DFT-r2SCAN predicts that Am4NiCu3 in Pm has an E_f of -0.1 eV atom⁻¹.
DFT-r2SCAN predicts that Gd3Pt2Si4 in C2/m, No. 12 has an unsigned on-site spin magnetic moment (Gd, w/ SOC) of 7.07 Bohr magnetons.
DFT-r2SCAN gives MgCoIn in Pmmm, No. 47 a net magnetization of 0.0 μB per atom.
DFT-r2SCAN gives CaAg2Ge in P4/nmm an ε_1 at 633 nm of -0.55 and an imaginary dielectric function ε_2(633 nm) of 33.